KNdCl4 (space group #123)
functional: r2SCAN+rVV10
E_form: -2.57 eV/atom

wurtz-kesterite Ag2ZnSiS4
functional: DFT-HSE06
E_form: -0.62 eV/atom